Computed values

crystal; symmetry; system; measured; functional; remark; result
Ni2YB2C; I4/mmm, tetragonal; -; -; LDA; -; density of states within about 0.4 eV of the Fermi level 0.393 states/eV per atom
Zn6CdO7; C2/m, monoclinic; N incorporated on the O sublattice (site 1 of 4), 14.3% N; -; PBE0+D4; -; "theoretical widest gap near the Fermi level 0.844 eV; theoretical gap between filled and empty levels 0.000 eV"
HfTaC2; R-3m; -; -; MS2; -; density of states within about 0.4 eV of the Fermi level 0.265 states/eV per atom
Sc2BC2; I4/mmm; (110) surface, 4.7 Å film; -; LDA; -; work function 3.4 eV
ordered GeS0.25Te0.75; -; sheet; -; HSE06; -; theoretical band gap 0.9 eV
Ni3PtGeSi3; Pm, monoclinic; Pd incorporated on the Ni sublattice (next to 2 Ge, 4 Ni and 4 Si), 8.33% Pd; -; PBEsol; -; "lattice constant a 5.276 Å; lattice constant b 3.459 Å; lattice constant c 5.754 Å; mean distance from the doped site to its 10 nearest neighbours 2.575 Å; change in volume per atom 1.408 %"
Mo3IrO8; P2/m; -; -; PBEsol; -; theoretical band gap 0.0 eV
RbLi2CaSe4; Cm; -; -; LDA; doubtful; density of states within about 0.4 eV of the Fermi level 0.204 states/eV per atom
Bi3SbS6; -; sheet; -; PBE+D3(BJ); doubtful; ionization potential 5.5 eV
AlBiLa2O6; R-3, rhombohedral; -; -; PBE; -; mean electron mass 0.87 electron masses
NiCoSi2 (001) surface; P2_1, monoclinic; 13.3 Å film; -; SevenNet-0 (machine-learned potential); -; surface energy 0.9 J/m²
cubic perovskite MnKF3; Pm-3m, cubic; Cs incorporated on the K sublattice, 1 in 8; -; PBE; -; "theoretical widest gap near the Fermi level 2.795 eV; theoretical gap between filled and empty levels 2.795 eV"
Ga5InN6; Pm, monoclinic; -; -; TPSS; -; volume 12 Å³ per atom
GeSi9C2; Pm; neutral Ge-on-C antisite (site 2 of 2), 24-atom cell, from the pure elements; -; PBEsol; -; defect formation energy 0.5 eV
Ta2O5; Cmmm, orthorhombic; P incorporated on the O sublattice (site 1 of 3), 1 in 20; -; PBE; doubtful: it includes the strain energy of another functional's geometry; substitution energy 7.5 eV
BeTiNi2; P4/mmm; neutral Ni-on-Ti antisite, 32-atom cell, from the pure elements; -; PBEsol; -; defect formation energy -0.4 eV
AlGa4PAs4; Cm, monoclinic; neutral antisite P on the As sublattice (site 4 of 4), 30-atom cell, from the pure elements; -; r2SCAN; doubtful: it includes the strain energy of another functional's geometry; defect formation energy -0.1 eV
CdCl2-type CdBr2; R-3m; -; formation enthalpy = -75.8 kcal/mol (298 K); PBE+D3; -; energy of formation -1.0 eV per atom
ordered Hf0.5Ti0.5N (001) surface; Pmmn, orthorhombic; 12.5 Å film; -; SevenNet-0 (machine-learned potential); -; surface energy 2.5 J/m²
InGaTe2; R-3m; (11-20) surface, 4.2 Å film; -; PBE; -; ionization potential 5.1 eV
Nb2SnS6; C2/m, monoclinic; sheet, 2 layers; -; PBE+D3(BJ); -; cleavage energy 0.5 J/m²
VGaC2; R3m, rhombohedral; neutral C vacancy (next to 3 Ga and 1 V), 28-atom cell; -; PBE; doubtful: the moment doesn't fit the electron count, so bands are partly filled on this k-mesh; "net spin moment of the cell 1.556 μB; largest spin moment on one atom 0.963 μB"
Ir3V; I4/mmm, tetragonal; Au incorporated on the Ir sublattice (site 2 of 2), 1 in 24; -; r2SCAN; -; substitution energy 1.2 eV
CdZnMg6O8; Cm, monoclinic; -; -; MACE-MPA-0 (machine-learned potential); -; energy of formation -2.4 eV per atom